Simulation summary

B82 Ni₂In by r²SCAN => formation energy per atom 0.00 eV atom⁻¹
Fe₅Co (P-3m1, no. 164) by r²SCAN => maximum on-site magnetic moment 2.86 μB, μ0M 2.53 T, magnitude of the spin polarization at the Fermi level 61 %, min(E_non-FM) − EFM 237 meV per magnetic atom
ZrGeO₄ (I4₁/a, no. 88) by DD-RSH-CAM with spin-orbit coupling => theoretical E_gap 6.92 eV
Co6H (P-3m1) by r²SCAN => magnetization M 0.00 μB per atom
Ta₄ZnB(112) surface (P4/nbm, no. 125) by r²SCAN => work function Φ 3.97 eV
chalcopyrite ZnGeAs₂, neutral vacancy on the zinc sublattice by r2SCAN+rVV10 => vacancy-induced change in total magnetic moment 0.00 μB
Hf₁₄ZrReO₃₂ (P1, no. 1) by r²SCAN => formation energy per atom -3.62 eV atom⁻¹
NaGaO₂ (R-3m, no. 166), neutral vacancy on the oxygen sublattice by HSE => vacancy-induced change in total magnetic moment 0.00 μB
CaNi₃P₂ (C2/m, no. 12) by r²SCAN => volume 13.4 Å³/atom
GeSb₄Se₈ (F-43m, no. 216), temperature: 300, carriers: electrons, doping: 19 by r²SCAN => n-type power factor anisotropy at 300 K (AMSET, best-axis peak over worst-axis value at the same doping) 1.0, peak n-type ZT at 300 K with an assumed lattice thermal conductivity 0.65, electron deformation potential 1.6 eV, AMSET input high-frequency relative permittivity 12.2
Pd₈Au₂Hg (C2/m, no. 12) by r²SCAN (remark: the magnetic order is undecided) => maximum on-site magnetic moment 0.11 μB, μ0M 0.05 T, magnitude of the spin polarization at the Fermi level 27 %, min(E_non-FM) − EFM 0.0 meV per magnetic atom
HfZrO₄ (P-1, no. 2) by HSE => theoretical Eg (direct) 5.44 eV, theoretical Eg (with SOC) 5.38 eV